DFT results

compound & system & functional & remark & dissociation energy at 0 K [eV] \\
\hline
gas-phase dissociation MoCp2Cl⁻ → MoCp2 + Cl⁻ & - & ωB97M-V//ωB97X-D3(BJ) & not checked against measurements & 0.94 \\
the gas-phase dissociation WF2Cl3⁻ → WFCl3⁻ + F & - & ωB97M-V//ωB97X-D3(BJ) & not checked against measurements & 5.41 \\
gas-phase dissociation Al(OEt)3⁺ → Al(OEt)2 + OEt⁺ (rearranged) & - & ωB97M-V//ωB97X-D3(BJ) & not checked against measurements & 1.91 \\
BH$_{2}$⁻ + I dissociation channel of isolated BH$_{2}$I⁻ & - & ωB97M-V//ωB97X-D3(BJ) & not checked against measurements; a ground state's spin is unsure & 3.91 \\
the gas-phase dissociation C7F8⁺ → C6F5 + CF3⁺ & parent molecule: octafluorotoluene & ωB97M-V//ωB97X-D3(BJ) & not checked against measurements & 3.90 \\
F⁻ formation from gas-phase SbOF$_{3}$⁻ by neutral loss of SbOF$_{2}$ & - & ωB97M-V//ωB97X-D3(BJ) & not checked against measurements; unsure, as CCSD(T) disagrees & 3.14 \\
gas-phase cleavage of the C⁺–H bond in CH⁺ to give C⁺ and H & - & ωB97M-V//ωB97X-D3(BJ) & not checked against measurements & 4.10 \\
gas-phase dissociation GaCl3(PMe3)⁻ → GaCl2(PMe3) + Cl⁻ & - & ωB97M-V//ωB97X-D3(BJ) & not checked against measurements & 1.51 \\
gas-phase dissociation GeMe3(CH2tBu)⁺ → GeMe2(CH2tBu)⁺ + CH3 & - & ωB97M-V//ωB97X-D3(BJ) & not checked against measurements & 0.93 \\
H⁻ formation from gas-phase OsH$_{4}$⁻ by neutral loss of OsH$_{3}$ & - & ωB97M-V//ωB97X-D3(BJ) & not checked against measurements & 3.33 \\
the gas-phase dissociation Mo(iPrCp)H2⁻ → MoH2⁻ + iPrCp & - & ωB97M-V//ωB97X-D3(BJ) & not checked against measurements; a ground state's spin is unsure & 3.60 \\
H⁻ formation from gas-phase GeH$_{3}$F⁻ by neutral loss of GeH$_{2}$F & - & ωB97M-V//ωB97X-D3(BJ) & not checked against measurements; the ion is at best metastable & 2.37 \\